Calculated properties

At the HSE06 level, a random alloy of Si0.875Cr0.125Se2 (P21/c) shows a calculated electronic band gap of 1.36 eV.
According to HSE06, the (001) surface of GeTe2 (I-42d) (ending in Ge over 2 Te, from the bulk band edges) has an E_vac − E_CBM of 4.68 eV.
According to HSE06, K interstitial migration in HZO (Pc) (ordered ferroelectric, q = +1) has a migration barrier along [0 0 1] of 1.58 eV.
At the r2SCAN+rVV10 level, the (101) surface plane of MnBaSb2 (I4/mmm) (terminated by half a layer of Sb, with Sb and Mn beneath) shows a surface energy γ of 0.78 J/m².